Calculated properties

| Compound | Space group | Case | Method | Remark | Result |
|---|---|---|---|---|---|
| Bi₂RhMg₆ | P6̄2m | - | HSE06 | doubtful | density of electronic states g(E) within roughly 0.2 eV on either side of the Fermi level 0.204 states/eV per atom |
| Ni2Cu | C2/c | (001) surface, 6.1 Å film | GGA-PBEsol | - | specific surface energy 2.03 J/m2 |
| Al₄Ru₅Cr(101) surface | P4/mmm | 11.6 Å thick film | r²SCAN | doubtful | density of electronic states g(E) within roughly 0.2 eV on either side of the Fermi level 0.621 states/eV per atom; spin polarization near the Fermi level 23.49 %; maximum spin magnetic moment on a single atom 2.423 μ_B |
| NbW3S2Se6 | Imm2 | Ga substituting for W (next to 6 Se), 1 in 6 | rVV10 | - | density of electronic states g(E) within roughly 0.4 eV on either side of the Fermi level 0.517 states/eV per atom |
| SrPtAlGaSi | C2 | - | HSE06 | doubtful: it includes the strain energy of another functional's geometry | alloy formation enthalpy from the I4mm parent compounds SrPtAl₂Si and SrPtGa₂Si 5.804 meV per atom |
| Al₄CuRuW₂ | Pmm2 | Cu_W⁰ center (12-fold site), cell size N_atoms = 32 | HSE06 | - | density of electronic states g(E) within roughly 0.4 eV on either side of the Fermi level 0.362 states/eV per atom |
| Rh₆ScAs₄ | P6̄m2 | Sb_As center (9-fold site), 1/12 substitution | r²SCAN | - | lattice parameter a 7.277 angstrom; c-axis lattice parameter 3.706 angstrom; average nearest-neighbor distance at the 9-coordinate dopant site 2.633 angstrom; lattice volume change on a per-atom basis 1.502 % |
| Rh₄CoFe₃As₈ | Cm | - | LDA | - | density of electronic states g(E) within roughly 0.4 eV on either side of the Fermi level 0.496 states/eV per atom |